{"compound": "(10-1)-oriented Ti2VO5 surface", "space_group": "C2/c, monoclinic", "system": "on: cation", "method": "r²SCAN+U", "adsorption energy E_ads of CH3 on a surface metal or metalloid cation [eV]": -0.10}